First-principles data

## MnNb6O4 (P4/mmm)
DFT-r2SCAN results
highest magnetic moment on any atom: 3.72 Bohr magnetons
net magnetization: 0.00 T
abs(P(EF)): 0.00 %
lowest energy among non-FM spin configurations, referenced to FM: -62 meV per magnetic atom

## Li2Ti2VN5 (C2)
DFT-r2SCAN results
E_f: -1.34 eV/atom

## NiSi(BO3)2 (R-3)
DFT-HSE06 results
volume: 8.1 Å³ per atom

## Ti2V (P-3m1), (20-21) surface
r2SCAN+D4 results
work function φ: 3.42 eV